First-principles data

## 4H-carborundum, As_Si-v_Si pair, hk configuration on the Si sublattice, M = 3 μB (q = 0) and 2 μB (q = -1), metastable geometry in the -1 charge state
DD-r²SCAN + one-dimensional multiphonon theory with HSE06 coupling results
remark: the same atoms are lower as another defect; the spin is unsure; from an extrapolated curve; other routes probably dominate; such values missed their lab check badly, and real capture can be far faster
direct multiphonon electron capture cross-section at 300 K, charge state 0: 4.3e-23 cm²
direct MPE hole capture cross section at 300 K (initial charge -1): 3.5e-24 cm²

## gallium mononitride (GaN), Ge_Ga-v_Ga pair, total magnetic moment 1 μB for q = -1 and 0 μB for q = -2
HSE06 + one-dimensional multiphonon theory results
remark: from an extrapolated curve; other routes probably dominate; such values missed their lab check badly, and real capture can be far faster
direct MPE hole capture cross section at 300 K (initial charge -2): 1.9e-21 cm²
direct MPE hole capture cross section at 150 K (initial charge -2): 9.4e-22 cm²
direct MPE hole capture cross section at 450 K (initial charge -2): 7.4e-21 cm²
nonradiative hole capture coefficient at 300 K, direct multiphonon emission, for a centre initially in charge state -2: 1.9e-14 cm³/s
apparent activation energy Eσ for hole capture at charge -2, from the cross-section near 300 K: 0.06 eV

## monoclinic hafnium(IV) oxide, N_O-Ta_Hf pair, O site with 3 Hf ligands, mean bond length 2.08 Å, net spin moment 1 μB when the charge is +3 and 0 μB when it is +2, metastable geometry at charge +2
HISS + one-dimensional multiphonon theory with HSE06 coupling results
remark: one charge is never the lowest (negative U); the pair isn't bound at some charges; the host also self-traps holes; the repulsion is overstated; such values missed their lab check badly, and real capture can be far faster
direct MPE hole capture cross section at 300 K (initial charge +2): 1.1e-21 cm²

## wurtzite ZnO (space group P63mc), Sb on Zn's site, net spin 0 μB at charge +3 and 1 μB at charge +2, in a metastable form at charge +3
HISS + one-dimensional multiphonon theory with HSE06 coupling results
remark: one charge is never the lowest (negative U); from an extrapolated curve; near or past the s-wave limit, so it only shows fast capture; such values missed their lab check badly, and real capture can be far faster
direct multiphonon electron capture cross-section at 300 K, charge state +3: 8.7e-13 cm²

## anatase titanium(IV) oxide (space group I4_1/amd), N_O defect, spin state with total moment 1 μB for defect charge +2 and 0 μB for defect charge +1, metastable form of the defect at charge +2
DD-r²SCAN + one-dimensional multiphonon theory with HSE06 coupling results
remark: one charge is never the lowest (negative U); other routes probably dominate; such values missed their lab check badly, and real capture can be far faster
direct multiphonon electron capture cross-section at 300 K, charge state +2: 9.6e-17 cm²